According to DFT (r2SCAN), Na4Pa3O10 (I4/mmm) has a states at Fermi level with spin-orbit coupling of 0.28 per eV per atom.